{"compound": "BaWO4 (barium tungstate)", "space_group": "I41/amd, no. 141", "method": "Hartree-Fock", "remark": "doubtful: it includes the strain energy of another functional's geometry", "energy relative to the I41/a structure [meV/atom]": 17.72}
{"compound": "PbWO4 (lead tungstate)", "space_group": "Cmcm, no. 63", "method": "optB88-vdW", "energy relative to the I41/a structure [meV/atom]": 56.58}
{"compound": "YNbO4", "space_group": "I41/amd", "method": "TPSS", "remark": "doubtful: it includes the strain energy of another functional's geometry", "energy relative to the I41/a structure [meV/atom]": 111.0}
{"compound": "CaWO4 (calcium tungstate)", "space_group": "I41/amd, no. 141", "method": "M06-SX", "remark": "doubtful: it includes the strain energy of another functional's geometry", "energy relative to the I41/a structure [meV/atom]": 59.48}